| formula | symmetry | system | method | remark | isotropic hyperfine parameter a(⁶⁹Ga) [MHz] | axial hyperfine coupling constant b of ⁶⁹Ga (with A∥ = a + 2b) [MHz] |
|---|---|---|---|---|---|---|
| wurtzite GaN | - | complex of a Cd-for-Ga substitution and a S-for-N substitution, charge +1, spin 1/2, about C1 symmetry, nucleus: Ga with 4 N at 1.93 to 1.95 Å, 1.95 Å from the atom with the most spin, the higher in isotropic coupling's size of 2 such | PBEsol on HSE06 geometries | the isotropic part lacks core polarization | -37.4 | 1.83 |
| beta-Ga2O3 | #12 | complex of an Al-for-Ga substitution and a Be-for-Ga substitution, charge +1, spin 1, on the Ga site with 4 O at a mean 1.84 Å and the Ga site with 6 O at a mean 2.00 Å, about C1 symmetry, nucleus: Ga with 6 O at 1.92 to 2.16 Å, 2.16 Å from the atom with the most spin | DD-PBE0 on HSE06 geometries | the isotropic part lacks core polarization | -18.4 | -0.40 |